Computed values

## amorphous SiO2 with 4.1 OH per nm², band of the torsion of OH bonded to Si (the lower in wavenumber of 2 such; one mode per cell) at the reacting site after the step O-H* + SiMe3(OEt) → O-SiMe2(OEt)* + CH4, 1.5 nm² cell
rev-vdW-DF2 results
remark: not checked against measurements; one small patch, and a learned potential made the glass; the product may have lower forms
I_IR per cell (E ⊥ surface): 21 km/mol